- LaPt4Zn (F-43m), Ni substituting for Pt, 1 in 16: r2SCAN+rVV10 density of states within about 0.4 eV of the Fermi level 0.414 states/eV per atom
- ZrGa2-type Al₂Ti, Na_{Ti}, substituted fraction x = 1/12: r2SCAN+D3(BJ) density of states within about 0.4 eV of the Fermi level 0.460 states/eV per atom